Simulation summary

With PET-OMAD-S (machine-learned potential), we obtain for zircon-type yttrium vanadate a lowest zone-center optical phonon frequency (negative if imaginary) of 106.6 cm⁻¹.
With DFT (PBEsol), we obtain for α-elemental bismuth (+1.5% biaxial strain parallel to (0001)) a lowest zone-center optical phonon frequency (negative if imaginary) of 57.28 cm⁻¹.
Calculations on InGaAlAs3 [P3m1] (-0.75% [11-20] uniaxial strain) with SevenNet-0 (machine-learned potential) yield a lowest zone-center optical phonon frequency (negative if imaginary) of 42.26 cm⁻¹.
With PET-OMAD-S (machine-learned potential), we obtain for RuCuAl [I4mm] a lowest zone-center optical phonon frequency (negative if imaginary) of 195.9 cm⁻¹.
Calculations on Ta3Mo [P4/mmm] (-2.25% biaxial strain in the (001) plane) with EAM (force field) yield a lowest zone-center optical phonon frequency (negative if imaginary) of 83.50 cm⁻¹.
Calculations on fluorite-type cobalt disilicide [Fm-3m] (+2.4% biaxial strain in (001), no Poisson relaxation) with DFT (PBE) yield a lowest zone-center optical phonon frequency (negative if imaginary) of 286.0 cm⁻¹.
With MACE-MPA-0 (machine-learned potential), we obtain for TaSbSe5 [I4mm] a lowest zone-center optical phonon frequency (negative if imaginary) of -40.61 cm⁻¹.
Calculations on TaRuRhCo [Pmmm] (-3% [010] uniaxial strain) with PET-OMat-S (machine-learned potential) yield a lowest zone-center optical phonon frequency (negative if imaginary) of 127.1 cm⁻¹.